* carobbiite (potassium fluoride): GGA-PBEsol (remark: doubtful) harmonic average of the effective mass of holes over crystal directions 2.671 m_e
* Al₄S₂SeTe (P3m1, trigonal): PBE+D3(BJ) harmonic average of the effective mass of holes over crystal directions 0.305 m_e, GH 19.21 GPa, Young's modulus (Voigt–Reuss–Hill average) 47.76 GPa, C11 94.82 GPa, C12 25.22 GPa
* Li6O2ClBr (P4/mmm), +2% biaxial strain in the (001) plane, other dimensions held: DFT-LDA (remark: doubtful) harmonic average of the effective mass of holes over crystal directions 1.083 m_e
* Be₃Se₄Zn (P4̄3m, cubic): GGA-PBE harmonic average of the effective mass of holes over crystal directions 0.368 m_e, GH 43.90 GPa, Young's modulus (Voigt–Reuss–Hill average) 109.0 GPa, C11 112.3 GPa, C12 49.51 GPa
* BaHf₂O₆Sr (P4/mmm, tetragonal), under biaxial strain of -1.6% in the (110) plane: GGA-PBEsol (remark: doubtful) harmonic average of the effective mass of holes over crystal directions 1.181 m_e
* M'-type yttrium orthotantalate: GGA-PBE harmonic average of the effective mass of holes over crystal directions 2.057 m_e
* CrNaSSe (R3m, rhombohedral): GGA-PBE harmonic average of the effective mass of holes over crystal directions 2.645 m_e, maximum site-projected spin moment 2.968 Bohr magnetons
* Sn2Ge2SeTe3 (Cm), -1% uniaxial strain along [001]: revPBE harmonic average of the effective mass of holes over crystal directions 0.390 m_e
* CsF₆ScTl₂ (I4/m, tetragonal), pressure: 4 GPa: GGA-PBEsol (remark: doubtful) harmonic average of the effective mass of holes over crystal directions 1.944 m_e
* Ruddlesden-Popper Sr2SnO4 (I4/mmm), +2.4% biaxial strain in the (100) plane: GGA-PBE harmonic average of the effective mass of holes over crystal directions 1.444 m_e, strain energy 12.51 meV atom⁻¹, mean in-plane normal stress in the tension-positive convention 5.104 GPa
* AlBIn₂N₄ (Pm, monoclinic): DFT-LDA harmonic average of the effective mass of holes over crystal directions 0.426 m_e
* rubidium trifluorocadmate (RbCdF₃) (Pm3̄m, cubic): LAK (remark: doubtful) harmonic average of the effective mass of holes over crystal directions 0.984 m_e
* YSc2GaN4 (I4/mmm): mBJ harmonic average of the effective mass of holes over crystal directions 0.494 m_e
* Co₂HfO₈W (Amm2, orthorhombic): r2SCAN+rVV10 (remark: not the ground state; doubtful) harmonic average of the effective mass of holes over crystal directions 4.100 m_e
* Cd3Mg3SSe5 (P3m1): GGA-PBEsol harmonic average of the effective mass of holes over crystal directions 0.387 m_e
* K3AgCr2O8 (P-3m1): GGA-PBE (remark: doubtful) harmonic average of the effective mass of holes over crystal directions 5.084 m_e